First-principles data

When Br in place of one Si atom 0.6 Å below the Co/Si-terminated CoSi(100) surface (Br relaxes off the site) is calculated with rev-vdW-DF2, the Δz of Br from the topmost clean-surface atoms (positive outward) is 1.28 angstrom, the Δr(Br) relative to the lattice site is 2.03 angstrom, the distance from the bromine atom to its nearest cobalt neighbor is 2.42 angstrom, the distance from the bromine atom to its nearest silicon neighbor is 2.80 angstrom, the q_Bader(Br) is -0.41 e and the max. host atom displacement is 0.13 angstrom.

We ran rev-vdW-DF2 on Br in place of one W atom 3.1 Å below the Si-terminated tetragonal WSi2(112) surface (Br relaxes off the site) (remark: metastable, as a structure with a displaced host atom lies over 1 eV lower) and found that its Δz of Br from the topmost clean-surface atoms (positive outward) is -2.39 angstrom, its Δr(Br) relative to the lattice site is 0.87 angstrom, its distance from the bromine atom to its nearest silicon neighbor is 2.42 angstrom, its distance from the bromine atom to its nearest tungsten neighbor is 2.66 angstrom, its q_Bader(Br) is -0.65 e and its max. host atom displacement is 0.84 angstrom.

When Br_Ni in NiAl(110) (Al/Ni-terminated, site depth 0.2 Å) (Br relaxes off the site) is calculated with rev-vdW-DF2, the Δz of Br from the topmost clean-surface atoms (positive outward) is 1.63 angstrom, the Δr(Br) relative to the lattice site is 2.25 angstrom, the distance from the bromine atom to its nearest nickel neighbor is 2.50 angstrom, the distance from the bromine atom to its nearest aluminum neighbor is 2.69 angstrom, the q_Bader(Br) is -0.68 e and the max. host atom displacement is 0.11 angstrom.

We ran rev-vdW-DF2 on the NbSi2(10-12) slab with one Br atom substituted at the Nb site 4.1 Å below its Si-terminated surface (Br relaxes off the site) (remark: a host atom moved far off its site) and found that its Δz of Br from the topmost clean-surface atoms (positive outward) is -3.18 angstrom, its Δr(Br) relative to the lattice site is 1.12 angstrom, its distance from the bromine atom to its nearest silicon neighbor is 2.51 angstrom, its distance from the bromine atom to its nearest niobium neighbor is 2.71 angstrom, its q_Bader(Br) is -0.58 e and its max. host atom displacement is 1.31 angstrom.

We ran rev-vdW-DF2 on Br_Ru in Ru(10-11) (site depth 2.3 Å) (remark: metastable, as the impurity lies over 1 eV lower away from the site) and found that its Δz of Br from the topmost clean-surface atoms (positive outward) is -1.85 angstrom, its Δr(Br) relative to the lattice site is 0.46 angstrom, its distance from the bromine atom to its nearest ruthenium neighbor is 2.43 angstrom, its q_Bader(Br) is -0.13 e and its max. host atom displacement is 0.22 angstrom.

When Ni/Si-terminated NiSi(010) with one Ni atom 3.3 Å below the surface replaced by Br (axes b < a < c) is calculated with rev-vdW-DF2 (remark: metastable, as a structure with a displaced host atom lies lower), the Δz of Br from the topmost clean-surface atoms (positive outward) is -3.06 angstrom, the Δr(Br) relative to the lattice site is 0.70 angstrom, the distance from the bromine atom to its nearest nickel neighbor is 2.29 angstrom, the distance from the bromine atom to its nearest silicon neighbor is 2.47 angstrom, the q_Bader(Br) is -0.57 e and the max. host atom displacement is 0.92 angstrom.

We ran rev-vdW-DF2 on Br in place of one Ir atom 0.6 Å below the Si-terminated IrSi(011) surface (axes b < a < c, Br relaxes off the site) (remark: metastable, as the impurity lies lower away from the site) and found that its Δz of Br from the topmost clean-surface atoms (positive outward) is 1.27 angstrom, its Δr(Br) relative to the lattice site is 2.21 angstrom, its distance from the bromine atom to its nearest silicon neighbor is 2.63 angstrom, its distance from the bromine atom to its nearest iridium neighbor is 2.66 angstrom, its q_Bader(Br) is -0.39 e and its max. host atom displacement is 0.32 angstrom.